{"compound": "aqueous oxidation of the Si-Si bond of Si(OSiH3)(SiH3)(OH)-SiH3 (a cluster model of silicon with oxygen) by peracetic acid", "system": "explicit solvation by 3 extra waters, 1 molar etchant, oxidation in more than one elementary step", "method": "ωB97M-V/C-PCM//B3LYP-D4", "remark": "this method missed its lab check; no saddle was found, so a constrained structure stands in for it", "ΔG of TS1 for Si-O bond formation at 25 °C with respect to the separate reactants [kJ/mol]": 85.2}
{"compound": "attack of aqueous HF on SiH(SiH3)F–H (molecular model of Si) with Si–H bond rupture", "system": "microsolvated by 3 extra waters, 1 mol/L etchant, associative route", "method": "r2SCAN-D4/SMD//B3LYP-D4", "remark": "this method missed its lab check; in ωB97M-V/SMD it lies below a neighboring minimum, so is no barrier from that side", "ΔG at 25 °C from the separated reactants to the first transition state (Si–F bond formation with hydrogen transfer) [kJ/mol]": 22.7}
{"compound": "aqueous cleavage of the Sn-O bond of Sn(CH3)(OH)2-OSn(OH)2CH3 (a cluster model of a tin-oxo resist) by HF with H3O⁺", "system": "3 extra explicit H2O, [preassociated etchant] = 1 M, via initial coordination of the entering group to the metal", "method": "LC-ωPBE-D3(BJ)/SMD//B3LYP-D4", "remark": "this method missed its lab check; the vibrations don't confirm a saddle; includes the metal's uptake of water; the metal may hold too few waters; forms with a further bridge, which can be much lower, were left out", "ΔG at 25 °C from the separated reactants to the first transition state (Sn–F bond formation with hydrogen transfer) [kJ/mol]": -43.1}
{"compound": "aqueous cleavage of the Si-As bond of SiF3-AsH2 (a cluster model of arsenic-doped silicon) by water", "system": "model with 3 extra explicit waters, reacting associatively in pure water", "method": "DLPNO-CCSD(T)/CBS//B3LYP-D4 plus ωB97M-V/SMD solvation", "remark": "this method missed its lab check; in ωB97M-V/SMD it lies below a neighboring minimum, so is no barrier from that side", "ΔG of TS1 for Si-O bond formation at 25 °C with respect to the separate reactants [kJ/mol]": 36.2, "Gibbs free energy of the second transition state (H transfer) relative to the separated reactants at 25 °C [kJ/mol]": 29.0}